r2SCAN+rVV10 gives the reaction Cl* + H* → HCl(g) (recombinative desorption) at neighbouring atoms of two dimers in one row (Si-Cl and Si-H) on otherwise H-terminated Si(001)-(2×1) (lateral cell area of 2.36 nm²) a zero-point correction to the reaction energy (to the separated products) of -0.08 eV.